| compound | space group | theory | result |
|---|---|---|---|
| AgCrSnSe2S2 | Imm2, orthorhombic | r²SCAN | electron DOS mass m_de 0.29 m0; conduction band effective density of states N_c at room temperature 3.9e+18 per cm³; energy separation to the next conduction band of the same spin 0.12 eV; hole effective mass m_h* 1.6 m0; DOS effective mass m*_DOS (holes) 2.1 m0; valence band effective density of states N_v at room temperature 7.5e+19 per cm³ |
| Sb6O5F8 | P1, triclinic | r2SCAN+rVV10 | electron DOS mass m_de 2.9 m0; conduction band effective density of states N_c at room temperature 1.2e+20 per cm³; energy separation to the next conduction band 0.28 eV; hole effective mass m_h* 1.6 m0; DOS effective mass m*_DOS (holes) 4.7 m0; valence band effective density of states N_v at room temperature 2.6e+20 per cm³ |
| C8H18Cl3FeN2O6 | C2, monoclinic | r2SCAN+U+rVV10 | electron DOS mass m_de 21 m0; conduction band effective density of states N_c at room temperature 2.5e+21 per cm³; energy separation to the next conduction band of the same spin 0.02 eV; separation between the spin-up and spin-down conduction band minima 1.38 eV; hole effective mass m_h* 14 m0; DOS effective mass m*_DOS (holes) 8.6 m0 |
| BaCe2AgS5 (barium cerium silver sulfide) | I4/mcm, tetragonal | r²SCAN | electron DOS mass m_de 12 m0; conduction band effective density of states N_c at room temperature 1e+21 per cm³; energy separation to the next conduction band of the same spin 0.00 eV; separation between the spin-up and spin-down conduction band minima 0.63 eV; hole effective mass m_h* 39 m0; DOS effective mass m*_DOS (holes) 18 m0 |
| La3As5O12 | I-43m, cubic | r²SCAN | electron DOS mass m_de 1.4 m0; conduction band effective density of states N_c at room temperature 4.3e+19 per cm³; energy separation to the next conduction band 0.43 eV; hole effective mass m_h* 14 m0; DOS effective mass m*_DOS (holes) 15 m0; valence band effective density of states N_v at room temperature 1.4e+21 per cm³ |
| perovskite RbMnF3 | Pm-3m | r2SCAN+U | electron DOS mass m_de 0.48 m0; conduction band effective density of states N_c at room temperature 8.4e+18 per cm³; energy separation to the next conduction band of the same spin 1.29 eV; hole effective mass m_h* 12 m0; DOS effective mass m*_DOS (holes) 36 m0; valence band effective density of states N_v at room temperature 5.4e+21 per cm³ |
| C15H12ClFN2O5 | P-1, triclinic | r2SCAN+rVV10 | electron DOS mass m_de 9.6 m0; conduction band effective density of states N_c at room temperature 7.4e+20 per cm³; energy separation to the next conduction band 0.08 eV; hole effective mass m_h* 31 m0; DOS effective mass m*_DOS (holes) 11 m0; valence band effective density of states N_v at room temperature 9.2e+20 per cm³ |
| CaInF5 | Immm | r²SCAN | electron DOS mass m_de 0.61 m0; conduction band effective density of states N_c at room temperature 1.2e+19 per cm³; energy separation to the next conduction band 3.10 eV; hole effective mass m_h* 2.7 m0; DOS effective mass m*_DOS (holes) 7.6 m0; valence band effective density of states N_v at room temperature 5.3e+20 per cm³ |
| C13H20BrNO2 | P-1, triclinic | r2SCAN+rVV10 | electron DOS mass m_de 5.3 m0; conduction band effective density of states N_c at room temperature 3.1e+20 per cm³; energy separation to the next conduction band 0.27 eV; hole effective mass m_h* 9.8 m0; DOS effective mass m*_DOS (holes) 7.0 m0; valence band effective density of states N_v at room temperature 4.6e+20 per cm³ |
| CaSn2S4 (calcium tin sulfide) | Pnma, orthorhombic | r2SCAN+rVV10 | electron DOS mass m_de 1.8 m0; conduction band effective density of states N_c at room temperature 6.3e+19 per cm³; energy separation to the next conduction band 0.00 eV; hole effective mass m_h* 1.6 m0; DOS effective mass m*_DOS (holes) 4.3 m0; valence band effective density of states N_v at room temperature 2.3e+20 per cm³ |
| Na2AgRhBr6 | R3 | r2SCAN+rVV10 | electron DOS mass m_de 3.1 m0; conduction band effective density of states N_c at room temperature 1.4e+20 per cm³; energy separation to the next conduction band 0.64 eV; hole effective mass m_h* 4.6 m0; DOS effective mass m*_DOS (holes) 8.1 m0; valence band effective density of states N_v at room temperature 5.8e+20 per cm³ |
| Cs3Bi2NpSe6 | C2/m | r2SCAN+rVV10 | electron DOS mass m_de 0.89 m0; conduction band effective density of states N_c at room temperature 2.1e+19 per cm³; energy separation to the next conduction band of the same spin 0.41 eV; DOS effective mass m*_DOS (holes) 13 m0; valence band effective density of states N_v at room temperature 1.2e+21 per cm³; ΔE to next VB (same spin) 0.11 eV |